Calculated properties

PBEsol ΔSCF on r2SCAN geometries predicts that F on O's site next to Y on Hf's site in HfSiO4 [I41/amd] (charge 0, atom: Y with 7 O at 2.15 to 2.39 Å and 1 F at 2.32 Å, part of the defect) (remark: such values missed their lab check, which had only other elements) has a ΔE_B(Y 3d) relative to Y_Hf (q = -1) of 0.61 eV.
r2SCAN-D4/SMD//B3LYP-D4 predicts that OH⁻-induced Si–C bond scission in Si(OH)₃–CH₃ (low-k OSG cluster model) in aqueous solution (no explicit water beyond the model, etchant concentration 1 mol·L⁻¹, associative mechanism) (remark: this method missed its lab check; with so few waters the separated reactants lie too high, so the etchant seems too reactive) has a ΔG_RC relative to isolated reactants (T = 25 °C) of -49.4 kJ mol⁻¹, a relative Gibbs energy of TS1 (Si-O formation, 25 °C, separated reactants taken as zero) of 10.8 kJ mol⁻¹, a Gibbs free energy of the intermediate (adduct) relative to the separated reactants at 25 °C of -12.7 kJ mol⁻¹, a ΔG of TS2 vs. separated reactants (Si–C cleavage + H transfer, 25 °C) of 62.3 kJ mol⁻¹ and a Gibbs energy ΔG of the post-reactive complex relative to the reactants at infinite separation (25 °C) of -133.0 kJ mol⁻¹.
HSE06 on r2SCAN geometries gives an O atom (bonded to 1 In and 2 Ga; 2.76 Å from the defect) at an O vacancy (charge +2; the missing O was bonded to 1 In and 2 Ga; nearest metals Ga at 2.1 Å, Ga at 2.4 Å, In at 2.5 Å, Ga at 3.6 Å and Ga at 3.6 Å) in amorphous In-Ga mixed oxide with a molar In-to-Ga ratio of 1:5 (remark: such values missed their lab check; a learned potential made the glass; includes a lasting rearrangement of the glass) a ¹⁷O quadrupole coupling constant (C_Q) of 5.64 MHz.
HISS + one-dimensional multiphonon theory with HSE06 coupling predicts that the (S(O) + Hᵢ) complex in m-HfO₂ (O site, CN = 3 (Hf), d_avg = 2.08 Å, M = 1 μB (q = 0), 0 μB (q = -1)) (remark: one charge is never the lowest (negative U); the host also self-traps holes; from an extrapolated curve; other routes probably dominate; such values missed their lab check badly, and real capture can be far faster) has a direct NMP hole capture cross section, 300 K, charge state -1 of 2.5e-22 cm².